First-principles data

B2 PdCu in No. 221 by AM05 → C44 113.3 GPa, ν_H 0.365